DFT results

We ran DFT (r2SCAN) on Sc<sub>4</sub>In<sub>3</sub>YTe<sub>4</sub> (I4mm) and found that its atomic volume is 28.0 Å³/atom.
We ran DFT-PBEsol on Al<sub>2</sub>PSb (P3m1) (uniaxial strain ∥ [11-20]: +1.5%) (remark: without LO-TO splitting) and found that its maximum zone-center phonon frequency (no LO-TO splitting) is 409 cm^-1.
When Al<sub>2</sub>BaSe<sub>4</sub> (I422) is calculated with HSE06+BSE, the refractive index at λ = 589 nm from the Bethe–Salpeter equation is 2.529.
When CsSiTe<sub>3</sub> (P-1) is calculated with PET-OMat-S+D3(BJ) (machine-learned potential), the B<sub>0</sub> is 14 GPa.
When GaSb4P2As3 (Imm2) is calculated with DFT (r2SCAN), the crystallographic density D<sub>x</sub> is 5.018 g/cm3, the average nearest-neighbour interatomic distance is 2.610 Å, the lattice parameter a is 3.918 Å, the unit-cell parameter b is 3.939 Å, the length of lattice vector c is 36.17 Å and the average Sb-site bond length (4 nearest neighbors) is 2.742 Å.
We ran MS-PBEl on TiCdLiNaO<sub>4</sub> (I-4) and found that its reciprocal of the direction-averaged inverse hole effective mass is 2.955 m_0.
When AuNb (Cmme) is calculated with MACE-MPA-0 (machine-learned potential), the atomic volume is 18.0 Å³/atom.
When ScTiCu<sub>4</sub>GeAl (P4/mmm) is calculated with AM05, the near-Fermi-level density of states (DOS, window half-width ≈ 0.2 eV) is 0.355 states/eV per atom.
When Pb<sub>2</sub>Si<sub>3</sub> (R-3m) is calculated with DFT-PBEsol, the formation energy from the elements is 0.40 eV/atom.
We ran DFT (LDA) on AlBAs<sub>2</sub> (R3m) (under biaxial strain of +2% in the (0001) plane) and found that its theoretical VBM–CBM gap is 0.38 eV.
We ran HSE06+D3(BJ) on Ga<sub>2</sub>In<sub>2</sub>TeSe<sub>5</sub> (Cm) and found that its formation energy from the elements is -0.61 eV/atom.
We ran HISS+SOC on Ta2NbCN2 (Ama2) (on the lattice of Ta2VCN2) and found that its near-Fermi-level density of states (DOS, window half-width ≈ 0.4 eV) is 0.166 states/eV per atom.
When Pt<sub>3</sub>Nb (I4/mmm) is calculated with DFT (r2SCAN), the near-Fermi-level density of states (DOS, window half-width ≈ 0.2 eV) is 0.477 states/eV per atom, the ⟨v<sub>F</sub>⟩ is 4.930 10⁵ m/s, the isotropically averaged Drude plasma energy is 4.677 eV, the free-carrier plasma energy in the ab plane is 4.587 eV, the ω<sub>p</sub> ∥ c is 4.852 eV and the orientationally averaged ρλ figure of merit is 12.57 10⁻¹⁶ Ω m².
We ran hybrid DFT (HSE06) on SnSi<sub>3</sub>GeO<sub>9</sub> (C2) and found that its theoretical VBM–CBM gap is 4.73 eV.
When VTiCN (R3m) (at 2.5 GPa) is calculated with SevenNet-l3i5 (machine-learned potential), the lowest ω<sub>opt</sub>(Γ) (< 0 if imaginary) is 132.8 cm^-1.
We ran DFT (r2SCAN) on In<sub>2</sub>MnV (F-43m) and found that its formation energy from the elements is 0.41 eV/atom.